DFT results

## tetragonal Na2RaSnS4 (I-42m)
r²SCAN+rVV10 results
Sn–S nearest-neighbor distance: 2.40 angstrom
Na–S nearest-neighbor distance: 2.72 angstrom
Ra–S nearest-neighbor distance: 3.40 angstrom

## orthorhombic NbNi6Sb (Pmm2)
r2SCAN meta-GGA results
first-neighbor distance r(Ni–Ni): 2.51 angstrom
Nb–Ni nearest-neighbor distance: 2.57 angstrom
Ni–Sb nearest-neighbor distance: 2.58 angstrom

## orthorhombic ScMg2In (Amm2)
r2SCAN meta-GGA results
Mg–In nearest-neighbor distance: 3.00 angstrom
Sc–In nearest-neighbor distance: 3.00 angstrom
first-neighbor distance r(Mg–Mg): 3.08 angstrom
Sc–Mg nearest-neighbor distance: 3.09 angstrom

## orthorhombic Ag3SeF2 (Immm)
r2SCAN meta-GGA results
Ag–F nearest-neighbor distance: 2.31 angstrom
Ag–Se nearest-neighbor distance: 2.62 angstrom

## cubic TiMnIrZn (F-43m)
r2SCAN meta-GGA results
Mn–Zn nearest-neighbor distance: 2.65 angstrom
Ti–Ir nearest-neighbor distance: 2.65 angstrom
Ti–Mn nearest-neighbor distance: 2.65 angstrom

## α-CeAl3
r2SCAN meta-GGA results
first-neighbor distance r(Al–Al): 2.75 angstrom
Ce–Al nearest-neighbor distance: 3.17 angstrom

## rhombohedral Ac2H4Se (R-3m)
r2SCAN meta-GGA results
Ac–H nearest-neighbor distance: 2.46 angstrom
H–Se nearest-neighbor distance: 3.21 angstrom

## monoclinic Hf4MnNiP2 (Pm)
r2SCAN meta-GGA results
Ni–P nearest-neighbor distance: 2.28 angstrom
Mn–P nearest-neighbor distance: 2.34 angstrom
Hf–Ni nearest-neighbor distance: 2.67 angstrom
Hf–Mn nearest-neighbor distance: 2.69 angstrom
Hf–P nearest-neighbor distance: 2.69 angstrom

## tetragonal ScVRu2 (P4/mmm)
r2SCAN meta-GGA results
Sc–Ru nearest-neighbor distance: 2.67 angstrom
V–Ru nearest-neighbor distance: 2.67 angstrom

## HfPtAg (P4/nmm)
r2SCAN meta-GGA results
Hf–Pt nearest-neighbor distance: 2.74 angstrom
first-neighbor distance r(Ag–Ag): 2.82 angstrom

## monoclinic Sr2CrF8 (C2/m)
r²SCAN+U results
Cr–F nearest-neighbor distance: 1.78 angstrom
Sr–F nearest-neighbor distance: 2.39 angstrom

## Ac3CoMn2O9 (P-3m1)
r²SCAN+U results
Mn–O nearest-neighbor distance: 1.94 angstrom
Co–O nearest-neighbor distance: 2.02 angstrom
Ac–O nearest-neighbor distance: 2.77 angstrom

## Pd4AuBi (C2/m)
r2SCAN meta-GGA results
Pd–Au nearest-neighbor distance: 2.84 angstrom
first-neighbor distance r(Pd–Pd): 2.84 angstrom
Pd–Bi nearest-neighbor distance: 2.86 angstrom

## SrIr2Al5 (Immm)
r2SCAN meta-GGA results
Ir–Al nearest-neighbor distance: 2.36 angstrom
Sr–Ir nearest-neighbor distance: 3.41 angstrom

## VMoPt6 (C2/m)
r2SCAN meta-GGA results
Mo–Pt nearest-neighbor distance: 2.73 angstrom
first-neighbor distance r(Pt–Pt): 2.74 angstrom
V–Pt nearest-neighbor distance: 2.75 angstrom

## trigonal SrTiV2O8 (P-3m1)
r2SCAN meta-GGA results
V–O nearest-neighbor distance: 1.64 angstrom
Ti–O nearest-neighbor distance: 1.94 angstrom
Sr–O nearest-neighbor distance: 2.63 angstrom

## orthorhombic LaIr5Si2 (Immm)
r2SCAN meta-GGA results
Ir–Si nearest-neighbor distance: 2.33 angstrom
La–Si nearest-neighbor distance: 3.18 angstrom

## CsNdNb2O7 (Pmc21)
r2SCAN meta-GGA results
Nb–O nearest-neighbor distance: 1.76 angstrom
Nd–O nearest-neighbor distance: 2.35 angstrom
Cs–O nearest-neighbor distance: 3.00 angstrom

## hexagonal LaCo3SiB (P6/mmm)
r2SCAN meta-GGA results
Co–B nearest-neighbor distance: 2.05 angstrom
Co–Si nearest-neighbor distance: 2.36 angstrom
La–Co nearest-neighbor distance: 2.97 angstrom
La–Si nearest-neighbor distance: 3.03 angstrom

## Li2NiPdCd2In2 (P-4m2)
r2SCAN meta-GGA results
Li–Cd nearest-neighbor distance: 2.74 angstrom
Li–In nearest-neighbor distance: 2.74 angstrom
Ni–Cd nearest-neighbor distance: 2.74 angstrom
Pd–In nearest-neighbor distance: 2.82 angstrom

## hexagonal SrLaIn (P63/mmc)
r2SCAN meta-GGA results
La–In nearest-neighbor distance: 3.29 angstrom
first-neighbor distance r(Sr–Sr): 3.70 angstrom

## tetragonal Ti2Mo2Rh (I4/mmm)
r2SCAN meta-GGA results
first-neighbor distance r(Mo–Mo): 2.67 angstrom
Ti–Rh nearest-neighbor distance: 2.70 angstrom

## cubic Sc12Ni6P (Im-3)
r2SCAN meta-GGA results
first-neighbor distance r(Ni–Ni): 2.39 angstrom
Sc–Ni nearest-neighbor distance: 2.41 angstrom
Sc–P nearest-neighbor distance: 3.13 angstrom

## orthorhombic La5Pt4Au (Immm)
r2SCAN meta-GGA results
La–Pt nearest-neighbor distance: 2.95 angstrom
La–Au nearest-neighbor distance: 3.03 angstrom

## tetragonal Sr2Pd4ZnSn3 (P-4m2)
r2SCAN meta-GGA results
Pd–Sn nearest-neighbor distance: 2.64 angstrom
Pd–Zn nearest-neighbor distance: 2.64 angstrom
Sr–Pd nearest-neighbor distance: 3.50 angstrom

## rhombohedral LiGe3SbTe5 (R3m)
r²SCAN+rVV10 results
Ge–Te nearest-neighbor distance: 2.85 angstrom
Li–Te nearest-neighbor distance: 2.92 angstrom
Sb–Te nearest-neighbor distance: 3.03 angstrom

## cubic Y4RuCd (F-43m)
r2SCAN meta-GGA results
Y–Ru nearest-neighbor distance: 2.77 angstrom
first-neighbor distance r(Cd–Cd): 3.05 angstrom
Y–Cd nearest-neighbor distance: 3.30 angstrom

## monoclinic V3OF11 (P21)
r²SCAN+U+rVV10 results
V–O nearest-neighbor distance: 1.60 angstrom
V–F nearest-neighbor distance: 1.73 angstrom

## tetragonal La2NiGa12 (P4/nbm)
r2SCAN meta-GGA results
first-neighbor distance r(Ga–Ga): 2.47 angstrom
Ni–Ga nearest-neighbor distance: 2.49 angstrom
La–Ga nearest-neighbor distance: 3.19 angstrom

## tetragonal Cs2NiF5 (P4/mmm)
r²SCAN+U results
Ni–F nearest-neighbor distance: 1.82 angstrom
Cs–F nearest-neighbor distance: 3.08 angstrom

## orthorhombic TiV2As3 (Pmc21)
r2SCAN meta-GGA results
V–As nearest-neighbor distance: 2.41 angstrom
Ti–As nearest-neighbor distance: 2.63 angstrom

## orthorhombic NaCuHfSe2S (Cmcm)
r2SCAN meta-GGA results
Cu–S nearest-neighbor distance: 2.31 angstrom
Cu–Se nearest-neighbor distance: 2.40 angstrom
Hf–S nearest-neighbor distance: 2.62 angstrom
Na–S nearest-neighbor distance: 2.97 angstrom